First-principles data

Si-I, Sn-vacancy complex (Sn$_{\mathrm{Si}}$–V$_{\mathrm{Si}}$), net magnetization 2 μB (q = 0), 1 μB (q = -1) | DD-r²SCAN + one-dimensional multiphonon theory with HSE06 coupling (remark: it has rearranged away from the named sites; the spin is unsure; other routes probably dominate; such values missed their lab check badly, and real capture can be far faster) | direct NMP electron capture cross section, 300 K, charge state 0 6.5e-24 cm²
InAs (space group F-43m), interstitial Cu at the intrinsic stacking fault on (111), charge +1 | PBEsol on rescaled r²SCAN geometries (VASP) (remark: not checked against measurements; uncertain by about 0.005 eV from the potential step across the fault) | minimum segregation energy over sites in the planar fault, for the side of the polar fault on which the defect has the lower energy, negative if bound to the fault -0.015 eV
the gas-phase insertion Zn(CH3)2 + SiF2 → Zn(SiF2CH3)(CH3) | ωB97M-V//ωB97X-D3(BJ) | Eckart tunneling correction factor for the highest transition state at 100 °C 1 | Eckart tunneling correction factor for the highest transition state at 200 °C 1 | Eckart tunneling correction factor for the highest transition state at 300 °C 1 | Eckart tunneling correction factor for the highest transition state at 400 °C 1
a-SiO$_2$ (4.1 OH/nm²), reaction O-[C4H12NSi]* + HfCpCl3 → O-Hf(C5H5)Cl2* + [C4H12NSi]Cl (HfCpCl3 = trichloro(cyclopentadienyl)hafnium) at a full inhibitor layer of bis(dimethylamino)dimethylsilane (bound by SiMe2(NMe2)2 + H* → SiC4H12N* + C2H7N; 2.1 per nm²), 1.45 nm² surface unit cell | rev-vdW-DF2//r²SCAN+rVV10 (remark: not checked against measurements; one patch of a glass that a learned potential made; the slab has a lower form) | E$_{TS}$ relative to the separated reactants 1.72 eV | transition-state energy relative to the adsorbed state 2.44 eV | reaction energy with the products still adsorbed, referenced to the separated reactants 1.05 eV | reaction energy to the fully separated products, referenced to the separated reactants 0.24 eV
bare molybdenum(110), reaction [C6H5N]H* + Mo(NtBu)2(NMe2)2 → [C6H5N]Mo(NtBu)2(NMe2)* + HNMe2 (Mo(NtBu)2(NMe2)2 = bis(tert-butylimido)bis(dimethylamido)molybdenum) at a full inhibitor layer of aniline (bound by aniline → C6H6N* + ½ H2; 2.6 per nm²), 1.54 nm² supercell, gas pressure 10 Pa | transition-state theory on r²SCAN+rVV10 (remark: not checked against measurements; from a constrained structure, not a true saddle; with estimated vibrations) | Arrhenius activation energy of the reaction from the adsorbed state at 250 °C 1.44 eV | log₁₀ of the Arrhenius prefactor for the surface reaction starting from the adsorbed state, in s⁻¹, at 250 °C 9.5 | log10 of the rate constant from the adsorbed state in s⁻¹ at 250 °C -4.4 | log10 of the reverse rate constant in s⁻¹ at 250 °C 8.8 | base-10 logarithm of the reactive sticking coefficient, 250 °C -16.1
pristine NiAl(110), surface Al atom (bonded to 6 Ni and 4 Al, and to Co of the adsorbate; level with the adsorbate-free surface's top heavy atom) beside intact adsorbed CoCp(CO)2, areal coverage of 1.08 per square nanometer | r²SCAN ΔSCF on r²SCAN+rVV10 geometries (remark: its lab check passed, but had no case like this; its calibration, in a metal, may not carry over) | BE(Al 2p3/2) relative to the Fermi edge with single-line experimental calibration 72.35 eV
hydroxylated anatase TiO$_2$ (001) facet with 4.7 singly coordinated OH groups per nm², surface O atom (bonded to H and Ti, and to Ti of the adsorbate; donating an H bond to O; level with the adsorbate-free surface's top heavy atom) beside the adsorbed product of the step O-Ti(OiPr)3* + O3 → O-Ti(OiPr)2(OCMe2-OOOH)* (earlier: Ti(OiPr)4 binds at O-H and loses OiPr as iPrOH), areal coverage of 0.78 per square nanometer | r²SCAN+rVV10 (remark: the real surface's full reconstruction is left out; the product may have lower forms) | internuclear distance of the oxygen-hydrogen bond 0.98 Å | internuclear distance of the oxygen-titanium bond 1.88 Å | bond length between surface O and adsorbate Ti 2.20 Å | H···O distance of the donated hydrogen bond 2.07 Å
Al in place of one Ni atom 0.7 Å below the Si-terminated NiSi2(111) surface | RPBE on rescaled rev-vdW-DF2 geometries (remark: the same calculation in rev-vdW-DF2 missed its lab check on pure metals) | E$_f$(Al_Ni) vs. solid Al and FM bulk Ni 1.93 eV